{"formula": "Co3 Fe2 Ge1", "sg": "P-3m1, trigonal", "case": "(10-10) facet, 10.3 Å thick layer", "xc": "HISS", "remark": "doubtful: it includes the strain energy of another functional's geometry", "surface energy [J/m²]": 2.65}
{"formula": "Cu2 S1 Se2 Sn1", "sg": "Cm, monoclinic", "case": "N-on-S substitution (NS), 1 out of 6", "xc": "PBEsol", "lattice constant a [Å]": 6.690, "lattice constant b [Å]": 11.72, "lattice constant c [Å]": 6.442, "mean distance from the doped site to its 2 nearest neighbours [Å]": 1.956, "change in volume per atom [%]": -2.856}
{"formula": "B2 BeCu", "xc": "PET-OMAD-S (machine-learned potential)", "energy of formation [eV per atom]": -0.13}
{"formula": "Cu1 Ge1 Sr1", "sg": "P2_13, cubic", "case": "(001) facet, 6.5 Å thick layer", "xc": "PET-MAD-S 1.6 (machine-learned potential)", "surface energy [J/m²]": 0.84}
{"formula": "Au1 Cu1 Ru4 Sc6", "sg": "I4/mmm, tetragonal", "xc": "r2SCAN", "volume [Å³ per atom]": 17.0}
{"formula": "Ag2 Co3 Ni1 Sb8", "sg": "Cm, monoclinic", "xc": "r2SCAN", "remark": "doubtful: it includes the strain energy of another functional's geometry", "energy of mixing from Co2AgSb4 and Ni2AgSb4 in the R-3m structure [meV/atom]": 16.35}
{"formula": "O6 Pd2 Zr1", "sg": "P-31m, trigonal", "case": "(11-20) facet, 7.6 Å thick layer", "xc": "HSE06", "theoretical smallest direct gap [eV]": 1.634}
{"formula": "TiVO4", "sg": "C2/m", "case": "(001) surface, 18.5 Å film", "xc": "MVS", "net moment [μB per atom]": 0.17}
{"formula": "Au2 In1 Ni1", "sg": "P4/mmm, tetragonal", "case": "neutral antisite Ni on the In sublattice (NiIn), pure-element reservoirs, 32-atom supercell", "xc": "r2SCAN", "defect formation energy [eV]": 0.88}
{"formula": "Mn2 Na3 O6 Sb1", "sg": "C2/m, monoclinic", "case": "neutral Sb-site vacancy (VSb), 48 atoms per supercell", "xc": "HSE06", "theoretical widest gap near the Fermi level [eV]": 2.453, "theoretical gap between filled and empty levels [eV]": 2.453, "net spin moment of the cell [μB]": 1, "largest spin moment on one atom [μB]": 4.435}
{"formula": "Cd4 Mg2 S5 Se1", "sg": "Cm, monoclinic", "case": "neutral native Mg interstitial (Mg_i), 36 atoms per supercell", "xc": "r2SCAN+rVV10", "theoretical gap between filled and empty levels [eV]": 0.000}
{"formula": "CaRhZn", "sg": "Pnma", "case": "(110) surface, 11.1 Å film", "xc": "PBEsol", "surface energy [J/m²]": 1.31}
{"formula": "As2 Cd2 Ge1 P2 Sn1", "sg": "C2, monoclinic", "xc": "MACE-MPA-0 (machine-learned potential)", "bulk modulus [GPa]": 58}
{"formula": "B2PSb", "sg": "R3m", "case": "(11-20) surface, 8.6 Å film", "xc": "PBEsol", "surface energy [J/m²]": 1.30}
{"formula": "Au1 Ba2 Cl1 O2", "sg": "R-3m, rhombohedral", "case": "I-on-Cl substitution (ICl), 1 out of 7", "xc": "r2SCAN+D3(BJ)-ATM", "substitution energy [eV]": 1.17}
{"formula": "NbGa5Se9", "sg": "P1", "case": "close pair", "xc": "MACE-MPA-0+D3(BJ) (machine-learned potential)", "interaction energy of the pair (negative for attraction) [eV]": -0.105}